{"compound": "TiTaO4", "space_group": "P-4m2, tetragonal", "method": "GGA-PBE", "magnetic moment [μB per atom]": 0.15}
{"compound": "clinopyroxene MgGeO3", "space_group": "C2/c, monoclinic", "method": "GGA-PBE", "electron band mass [m₀]": 0.35}